formula  symmetry  system  functional  calculated smallest direct gap [eV]
Na$_3$LaCl$_6$(10$\bar{1}$0) surface  R$\bar{3}$  8.1 Å thin film  mBEEF  3.860
NaAgIn$_2$Te$_4$(100) surface  I$\bar{4}$2m  9.6 Å thin film  PBEsol+D3(BJ)  0.616